DFT results

[GGA-PBEsol] ZrTa2Fe3 [P4/mmm, tetragonal], -1.2% (001) biaxial strain: strain along the (001) plane normal = 1.238 %
[PET-OMat-S (machine-learned potential)] Fe7Al [Fm-3m]: single-crystal elastic constant C11 = 85.58 GPa, single-crystal elastic constant C12 = 136.3 GPa, single-crystal elastic constant C44 = 75.82 GPa
[SevenNet-0 (machine-learned potential)] CeNF [R-3m, rhombohedral]: bulk modulus B0 = 121 GPa
[vdW-DF-cx] TiHgS2 [R-3m, rhombohedral] (remark: doubtful: it relaxed to a cell whose proportions differ from the given one's by over 8%): density of states within about 0.2 eV of the Fermi energy = 0.225 states/eV per atom, average electron speed at the Fermi level = 3.188 10⁵ m/s
[r2SCAN meta-GGA] BaNdPt4 [F-43m, cubic]: density of states within about 0.2 eV of the Fermi energy = 1.120 states/eV per atom, spin polarization near EF = 37.57 %, highest spin magnetic moment among all atomic sites = 2.934 μB
[r2SCAN meta-GGA] Hf3Ga2 [P4/mbm], +2% biaxial strain in the (001) plane: density of states within about 0.2 eV of the Fermi energy = 0.925 states/eV per atom, average in-plane stress (tensile positive) = 1.136 GPa
[HSE12] MgMnCoPt [P-42m, tetragonal] (remark: doubtful: it includes the strain energy of another functional's geometry): total-energy difference E − E(ordered F-43m) = 36.82 meV per atom
[r2SCAN meta-GGA] Co2Pt [Cmcm], spins up-down-up-down: highest spin magnetic moment among all atomic sites = 1.914 μB
[vdW-DF-cx] La2Rh4Si4ON [P4/mmm, tetragonal]: density of states within about 0.4 eV of the Fermi energy = 0.396 states/eV per atom
[HSE12s] C4N5S3 [P-1, triclinic]: theoretical electronic band gap = 0.00 eV
[HSE06 hybrid DFT] Sc2Se2S [R3m, rhombohedral]: electron effective mass m* = 0.63 mₑ
[SevenNet-0+D3(BJ) (machine-learned potential)] LiScPb2O6 [R3, rhombohedral]: Hill-averaged shear modulus GH = 44.01 GPa, E_VRH = 114.0 GPa, single-crystal elastic constant C11 = 166.1 GPa, single-crystal elastic constant C12 = 78.03 GPa, single-crystal elastic constant C13 = 58.64 GPa, single-crystal elastic constant C33 = 127.9 GPa